First-principles data

S on Si's site near the interface of SiO2 on Si0.75Ge0.25(001) strained to Si, Si₀.₇₅Ge₀.₂₅ side of interface 1, d = 3.9 Å; HSE06 (remark: one site in one model; this method missed its lab check); +1/0 trap level above the Si₀.₇₅Ge₀.₂₅ valence band edge 0.54 eV